non-crystalline InGaZnO4, O atom (bonded to 1 In and 2 Zn; 3.48 Å from the defect) at an O vacancy (charge 0; the missing O was bonded to 1 In and 3 Zn; nearest metals In at 1.6 Å, Zn at 1.8 Å, Zn at 2.2 Å, Zn at 2.6 Å and In at 3.2 Å) by r2SCAN (remark: such values missed their lab check; a learned potential made the glass) => quadrupole coupling C_Q of ¹⁷O 2.48 MHz, field-gradient asymmetry η 0.32